Calculated properties

According to PBEsol, Janus monolayer SnGeSe2 of SnS type with Ge–Se in the top sublayer and Sn–Se in the bottom sublayer (energy-minimized from a polar starting model) (remark: not checked against measurements) has a lattice parameter in the armchair direction of 4.247 angstrom, a lattice parameter (zigzag) of 4.073 angstrom, a thickness from atomic positions (z_max − z_min) of 2.68 angstrom, a polar shift of the metal sublattice along the armchair direction of 0.259 angstrom, an in-plane 2D polarization of 252 pC/m and an electrostatic potential difference (top vacuum minus bottom vacuum) of -0.395 V.